Simulation summary

r2SCAN meta-GGA gives Ag3 O6 Se1 in No. 36 a volume of 14 Å³ per atom.
r2SCAN+rVV10 gives Rb2PoCl4 in I4/mmm an electron density of states mass of 3.1 m_e, an effective density of conduction states at 300 K of 1.4e+20 per cm³, a distance to the next conduction band of 0.42 eV, a hole mass of 2.9 m_e, a hole density of states mass of 2.7 m_e and an effective density of valence states at 300 K of 1.1e+20 per cm³.
r2SCAN meta-GGA predicts that L10 MnPd has a plasma frequency of 2.79 eV, a rms Fermi velocity of 6.17 ×10⁵ m/s, a resistivity times mean free path of 41.3 ×10⁻¹⁶ Ω m², a lowest plasma frequency of 2.54 eV, a highest plasma frequency of 2.90 eV and a resistivity times mean free path along best axis of 37.9 ×10⁻¹⁶ Ω m².
r2SCAN meta-GGA predicts that Ag2 F9 Rb3 Zn1 in No. 164 has a mean Bader basin volume (Rb) of 23.7 Å³, a mean Bader basin volume (Ag) of 14.3 Å³, a mean Bader basin volume (Zn) of 8.2 Å³ and a mean Bader basin volume (F) of 14.0 Å³.
r2SCAN+rVV10 predicts that Se3 Sn3 Te1 in No. 11 has an elastic constant (C11) of 35.9 GPa, an elastic constant (C12) of 26.8 GPa, an elastic constant (C13) of 18.3 GPa, an elastic constant (C22) of 68.3 GPa, an elastic constant (C23) of 24.0 GPa and an elastic constant (C33) of 70.5 GPa.
r2SCAN meta-GGA gives Ce2 H1 Li1 O3 in No. 71 an other spins edge below the valence band top of 2.37 eV and an other spins edge above the conduction band bottom of 0.15 eV.
r2SCAN meta-GGA gives Ba3In2 in I4/mmm an energy of formation of -0.5 eV per atom.
r2SCAN+rVV10 shifted to the HSE06 gap predicts that RbIrH2Cl8 in P-1 has a refractive index at long wavelengths of 2.43, an electronic permittivity of 5.89, a refractive index at 589 nm of 1.97, a birefringence at long wavelengths of 0.590, a birefringence at 589 nm of 0.845 and an onset of direct absorption at 1 per μm of 1.23 eV.